Simulation summary

compound, symmetry, case, method, remark, result
extra O atom at an interstitial site near the amorphous HfO2/amorphous SiO2 interface, -, "5.3 Å into the amorphous HfO2 from interface 1, bonded to 2 O at charge +2, bonded to 3 Hf at charge -2", HSE06, one site in one model; a metastable level; the defect moves or rebonds away from this site; this method missed its lab check, "ε(-1/-2) − E_VBM, a-HfO2 1.27 eV; trap depth below the conduction band of amorphous HfO2, -1/-2 transition 4.29 eV; ε(-1/-2) − E_VBM, a-SiO2 2.01 eV; trap depth below the conduction band of amorphous SiO2, -1/-2 transition 5.46 eV"
Mo, Im-3m, "substitutional-interstitial Ta-C pair (Ta on the Mo site), 108-site supercell, 1.99 Å apart, sharing 4 host neighbours, C beside 5 Mo", RPBE on rescaled r²SCAN geometries, not checked against measurements, binding energy E_b (positive values indicate an attractive interaction) -0.266 eV
"single Pd atom adsorbed at an A-type, square-microfaceted step of Ag(111)", -, -, RPBE, the same calculation in r2SCAN+rVV10 missed its lab check on metal adatoms, E_ads(step foot) relative to the gas-phase atom (negative = exothermic) -2.697 eV
"freestanding HfO2 membrane with (201) faces and 8 cation layers, derived from the antipolar orthorhombic Pbca polymorph", -, "indexed on a 10.0 × 5.2 × 5.0 Å cell, with 3 H2O taken up on each face per 74 Å² cell", r²SCAN+rVV10, this method missed its lab check, "surface energy (mean of both faces, relative to the crystal and free H2O at 0 K) 0.7 J/m²; adsorption energy per H2O relative to the bare film (negative if favorable) -1.948 eV"